DFT results

Bi$_{2}$FeAlO$_{6}$ [P4/mmm] was studied in GGA-PBE, where its ρ$_{calc}$ equals 8.893 g cm⁻³, its ⟨d$_{NN}$⟩ equals 2.059 Å, its a-axis lattice constant equals 3.803 Å, its lattice parameter c equals 7.703 Å and its average nearest-neighbor distance at the 12-coordinate Bi site equals 2.701 Å.
Li$_{2}$TaNbO$_{6}$ [C2/m] was studied in GGA-PBE, where its ρ$_{calc}$ equals 5.076 g cm⁻³, its ⟨d$_{NN}$⟩ equals 1.982 Å, its a-axis lattice constant equals 5.099 Å, its b equals 9.727 Å, its lattice parameter c equals 10.29 Å and its β (conventional cell) equals 100.4 deg.
Al$_{6}$Se$_{7}$ [P2$_{1}$/m] was studied in GGA-PBEsol, where its ρ$_{calc}$ equals 4.421 g cm⁻³, its ⟨d$_{NN}$⟩ equals 2.530 Å, its a-axis lattice constant equals 8.728 Å, its b equals 3.788 Å, its lattice parameter c equals 16.50 Å and its β (conventional cell) equals 100.3 deg.
VCo2Si6 [P-3m1] was studied in GGA-PBE, where its ρ$_{calc}$ equals 4.548 g cm⁻³, its ⟨d$_{NN}$⟩ equals 2.319 Å, its a-axis lattice constant equals 3.651 Å, its lattice parameter c equals 10.67 Å and its average nearest-neighbor distance at the 8-coordinate V site equals 2.592 Å.
Ag$_{2}$Cd [P6$_{3}$/mmc] was studied in GGA-PBEsol, where its ρ$_{calc}$ equals 9.687 g cm⁻³, its ⟨d$_{NN}$⟩ equals 2.827 Å, its a-axis lattice constant equals 5.488 Å, its lattice parameter c equals 17.25 Å and its average distance from the Ag site to its first coordination shell equals 2.838 Å.
Within GGA-PBEsol, perovskite-type GdRh$_{3}$B (uniaxially strained by -2.4% along [001]) is found to have a ρ$_{calc}$ of 11.11 g cm⁻³, a ⟨d$_{NN}$⟩ of 2.234 Å, a shortest center-to-vertex distance in the Rh coordination polyhedron of 2.032 Å, a d$_{max}$ from Rh to its first coordination shell of 2.094 Å and an average lateral strain of 0.609 %.
Within rVV10, Pb$_{4}$NF$_{4}$Cl [Cm] is found to have a ρ$_{calc}$ of 7.090 g cm⁻³, a ⟨d$_{NN}$⟩ of 2.333 Å, an a-axis lattice constant of 9.192 Å, a b of 8.141 Å, a lattice parameter c of 5.981 Å and a β (conventional cell) of 92.92 deg.
Within GGA-PBEsol, manganese [Im$\bar{3}$m] is found to have a ρ$_{calc}$ of 8.722 g cm⁻³, a ⟨d$_{NN}$⟩ of 2.386 Å, an a-axis lattice constant of 2.755 Å and an average nearest-neighbor distance at the 8-coordinate Mn site of 2.386 Å. When Mn (I-43m) is measured, the density is 7.3 g/cm³ (300 K).
MnCoNiGe [F$\bar{4}$3m] was studied in GGA-PBEsol, where its ρ$_{calc}$ equals 8.791 g cm⁻³, its ⟨d$_{NN}$⟩ equals 2.468 Å, its a-axis lattice constant equals 5.701 Å and its average nearest-neighbor distance at the 8-coordinate Co site equals 2.468 Å.
Within PBE+D3(BJ), CuGaPCl [Pmm2] is found to have a ρ$_{calc}$ of 4.044 g cm⁻³, a ⟨d$_{NN}$⟩ of 2.349 Å, an a-axis lattice constant of 3.894 Å, a b of 4.038 Å, a lattice parameter c of 5.214 Å and an average nearest-neighbor distance at the 8-coordinate Ga site of 2.647 Å.
WRuP$_{2}$Cl$_{2}$ [P$\bar{6}$m2] was studied in rev-vdW-DF2, where its ρ$_{calc}$ equals 6.605 g cm⁻³, its ⟨d$_{NN}$⟩ equals 2.473 Å, its a-axis lattice constant equals 3.021 Å, its lattice parameter c equals 13.29 Å and its average nearest-neighbor distance at the 6-coordinate Ru site equals 2.404 Å.
Cd$_{2}$CaN$_{2}$ [I4/mmm] was studied in GGA-PBEsol, where its ρ$_{calc}$ equals 6.066 g cm⁻³, its ⟨d$_{NN}$⟩ equals 2.273 Å, its a-axis lattice constant equals 3.392 Å, its lattice parameter c equals 13.94 Å and its average nearest-neighbor distance at the 2-coordinate Ca site equals 2.240 Å.
Within GGA-PBEsol, CuCoAl$_{2}$ [P4/mmm] is found to have a ρ$_{calc}$ of 6.095 g cm⁻³, a ⟨d$_{NN}$⟩ of 2.499 Å, an a-axis lattice constant of 4.082 Å, a lattice parameter c of 2.885 Å and an average nearest-neighbor distance at the 12-coordinate Cu site of 2.628 Å.
SrPbZrHfO6 [I-4] was studied in GGA-PBE, where its ρ$_{calc}$ equals 7.718 g cm⁻³, its ⟨d$_{NN}$⟩ equals 2.208 Å, its a-axis lattice constant equals 5.818 Å, its lattice parameter c equals 8.396 Å and its average nearest-neighbor distance at the 6-coordinate Hf site equals 2.097 Å.
Within GGA-PBEsol, Fe$_{4}$WTeO$_{12}$ [Cmmm] is found to have a ρ$_{calc}$ of 6.959 g cm⁻³, a ⟨d$_{NN}$⟩ of 1.882 Å, an a-axis lattice constant of 6.265 Å, a b of 6.346 Å, a lattice parameter c of 8.724 Å and an average nearest-neighbor distance at the 6-coordinate W site of 1.925 Å.
Within GGA-PBEsol, Na4Co4PAs3 [Pmm2] is found to have a ρ$_{calc}$ of 4.834 g cm⁻³, a ⟨d$_{NN}$⟩ of 2.466 Å, an a-axis lattice constant of 3.747 Å, a b of 7.507 Å, a lattice parameter c of 7.126 Å and an average nearest-neighbor distance at the 8-coordinate Co site of 2.471 Å.